First-principles data

1. HBr adsorbed on the clean ZrN(100) surface, coverage 0.73 per nm², reacted: split into Br (on Zr) and H (on Zr), 1 Br-H bond opened: rev-vdW-DF2 (remark: the same calculation in r2SCAN+rVV10 missed its lab check; the program warned about an electronic state) adsorption energy with surface reaction, referenced to the gas-phase molecule (exothermic negative) -2.47 eV
2. MoCl5/α-cristobalite SiO2(101) with 4.9 Si–CH3 nm⁻², coverage 0.61 per nm², reacted: split into MoCH3Cl4 (with CH3 from the surface, unbound) and Cl (on Si), 1 Mo-Cl bond opened: HSE06-D3//r²SCAN+rVV10 (remark: not checked against measurements; other products may be lower) adsorption energy with surface reaction, referenced to the gas-phase molecule (exothermic negative) -0.62 eV
3. HBr on NH2/H-terminated AlN(10-10), one NH2 per top Al and one H per top N, coverage 1.08 per nm², reacted: split into Br (unbound) and H (on N), 1 Br-H bond opened: ωB97M-V//r²SCAN+rVV10 (remark: not checked against measurements; other products may be lower) adsorption energy with surface reaction, referenced to the gas-phase molecule (exothermic negative) -1.59 eV
4. Ta(NMe2)5 adsorbed on Ge(100)-(2×1), with one OH and one H on each dimer, and every OH on the same side of the row, coverage 0.78 per nm², reacted: split into TaC8H25N4O (with OH from the surface, unbound) and C2H6N (on Ge), 1 Ta-N bond opened: HSE06-D3//r²SCAN+rVV10 (remark: not checked against measurements; other products may be lower) adsorption energy with surface reaction, referenced to the gas-phase molecule (exothermic negative) -1.33 eV
5. CF on Si(111) whose top Si atoms each carry one H, coverage 0.87 per nm², reacted: CHF (with H from the surface, on Si): ωB97M-V//r²SCAN+rVV10 (remark: not checked against measurements) adsorption energy with surface reaction, referenced to the gas-phase molecule (exothermic negative) -3.08 eV
6. EtOH adsorbed on bare monoclinic ZrO2(001), coverage 0.93 per nm², reacted: split into C2H5O (on Zr) and H (on O), 1 O-H bond opened: HSE06-D3//r²SCAN+rVV10 (remark: the surface is metastable, as it has a lower form; other products may be lower) adsorption energy with surface reaction, referenced to the gas-phase molecule (exothermic negative) -2.84 eV
7. GaEt3 adsorbed on fluorinated β-Ga2O3(010), with 2.9 terminal F and 8.7 bridging F per nm², coverage 0.73 per nm², reacted: split into GaC4H10 (on F) and C2H5 (on Ga), 1 Ga-C bond opened: RPBE-D3//r²SCAN+rVV10 (remark: not checked against measurements; the surface is metastable, as it has a lower form; other products may be lower) adsorption energy with surface reaction, referenced to the gas-phase molecule (exothermic negative) -2.48 eV
8. MoCl5 on amorphous Al2O3 (7.2 F per nm²), coverage 0.90 per nm², reacted: split into MoCl4 (on Al and O) and Cl (on Al), 1 Mo-Cl bond opened: rev-vdW-DF2//r²SCAN+rVV10 (remark: not checked against measurements; one small patch, and a learned potential made the glass; the surface is metastable, as it has a lower form; other products may be lower) adsorption energy with surface reaction, referenced to the gas-phase molecule (exothermic negative) -1.51 eV
9. ZrCp(NMe2)3 adsorbed on hydroxylated rutile SnO2(110), with 4.7 terminal OH and 4.7 bridging OH per nm², coverage 0.78 per nm², reacted: ZrC11H24N3 (with H from the surface, on O): HSE06-D3//r²SCAN+rVV10 (remark: not checked against measurements; depends on the slab's thickness; other products may be lower) adsorption energy with surface reaction, referenced to the gas-phase molecule (exothermic negative) -1.67 eV
10. SiHCl3 adsorbed on bare Al(111), coverage 0.91 per nm², reacted: split into SiHCl2 (on Al) and Cl (on Al), 1 Si-Cl bond opened: rev-vdW-DF2 (remark: the same calculation in r2SCAN+rVV10 missed its lab check; other products may be lower) adsorption energy with surface reaction, referenced to the gas-phase molecule (exothermic negative) -1.09 eV
11. OH on NH2/H-terminated GaN(10-10), one NH2 per top Ga and one H per top N, coverage 1.01 per nm², reacted: its O on 1 Ga, H2N came loose from the slab, and in the surface 1 Ga-N bond opened: ωB97M-V//r²SCAN+rVV10 (remark: not checked against measurements; other products may be lower) adsorption energy with surface reaction, referenced to the gas-phase molecule (exothermic negative) -1.25 eV
12. Si2H6 adsorbed on bare monoclinic HfO2(001), coverage 0.95 per nm², reacted: split into Si2H5 (on Hf and O) and H (on Hf), 1 Si-H bond opened: r²SCAN+rVV10 (remark: not checked against measurements; the surface is metastable, as it has a lower form; other products may be lower) adsorption energy with surface reaction, referenced to the gas-phase molecule (exothermic negative) -2.13 eV
13. trimethylchlorosilane (TMCS) adsorbed on clean Ni(100), coverage 1.04 per nm², reacted: split into SiC3H9 (on Ni) and Cl (on Ni), 1 Si-Cl bond opened: vdW-DF2 (remark: the same calculation in r2SCAN+rVV10 missed its lab check; other products may be lower) adsorption energy with surface reaction, referenced to the gas-phase molecule (exothermic negative) -0.81 eV
14. hexafluoroacetylacetone (enol) adsorbed on hydroxylated bixbyite In2O3(111), with 3.4 bridging OH per nm², coverage 0.56 per nm², reacted: split into C5HO2F6 (on In) and H (on O), 1 O-H bond opened: RPBE-D3//r²SCAN+rVV10 (remark: not checked against measurements; other products may be lower) adsorption energy with surface reaction, referenced to the gas-phase molecule (exothermic negative) -1.23 eV
15. SiMe3(NMe2) adsorbed on bare 4H-SiC(11-20), coverage 0.93 per nm², reacted: split into SiC4H12N (on C and Si) and CH3 (on Si), 1 Si-C bond opened: ωB97M-V//r²SCAN+rVV10 (remark: the same calculation in r2SCAN+rVV10 missed its lab check; other products may be lower) adsorption energy with surface reaction, referenced to the gas-phase molecule (exothermic negative) -4.52 eV
16. atomic N adsorbed on InP(100)-(2×2), ending in P dimers with one H each, coverage 0.72 per nm², reacted: NH (with H from the surface, on In and P): r²SCAN+rVV10 (remark: not checked against measurements; other products may be lower) adsorption energy with surface reaction, referenced to the gas-phase molecule (exothermic negative) -4.16 eV